DFT results

monoclinic Mg₂HgZnTe₃S (space group Cm, No. 8) by r2SCAN+rVV10 (remark: doubtful: it includes the strain energy of another functional's geometry) => energy of mixing from Mg2HgZnS4 and Mg2HgZnTe4 in the I-42m structure 17.97 meV/atom